First-principles data

Compound, Case, Functional, Remark, Activation barrier from the adsorbed reactant [eV]
reaction Ti(CH3CH(CH3)O)4* → Ti(CH3CH(CH3)O)3(CH3C(CH3)O)* + H* on Al-terminated Al3Ti(110) precovered with 5.9 CH3 per nm², lateral cell area: 1.87 nm², RPBE//rev-vdW-DF2, "an adsorbed state may be short-lived; the barrier may be too low, as DFT didn't follow the whole path; the reactant is unbound in this method, so this means little", 5.81
scission of surface-bound Al(CH3)3Br into surface-bound Al(CH3)2Br and CH3 on the Al/Sc termination of Al3Sc(111), -, RPBE//rev-vdW-DF2, an adsorbate has partly split; an earlier saddle may be higher, 0.33